First-principles data

* BaBe2(BO3)2 (space group C2/m): AFQMC on cohesion (with the RPA's size correction) auxiliary-field QMC cohesive energy E_coh 6.40 eV atom⁻¹, ratio of the correlation contribution to the total cohesive energy 26 %